{"formula": "Pr(HPO3)(H2PO2)·2H2O", "sg": "P212121", "case": "(001) surface, ending in H over H and H, from the bulk band edges", "xc": "HSE06", "remark": "4f levels left out", "E_vac − E_CBM [eV]": 0.1}